Calculated properties

According to r2SCAN+rVV10, hexagonal Hf2S (space group P6_3/mmc, No. 194) has a net magnetic moment of 0.00 μB per atom.
At the r2SCAN+D4 level, rhombohedral Ag3I2Cl (space group R3m, No. 160) shows a net magnetic moment of 0.00 μB per atom.
At the PBEsol level, Nb5N7 (space group Immm) shows a net magnetic moment of 0.00 μB per atom.
According to r2SCAN+rVV10, BaGe5 (space group Imma) has a net magnetic moment of 0.00 μB per atom.
According to r2SCAN+rVV10, rhombohedral Pb2ThGe2O8 (space group R-3m, No. 166) has a net magnetic moment of 0.00 μB per atom.
According to r2SCAN, Nb2O5 (space group P2/m) has a net magnetic moment of 0.00 μB per atom.
According to r2SCAN, Ca3Ta2S8 (space group P21/c) has a net magnetic moment of 0.00 μB per atom.
According to r2SCAN+rVV10, tetragonal MgAl2SiAs4 (space group I-42m, No. 121) has a net magnetic moment of 0.00 μB per atom.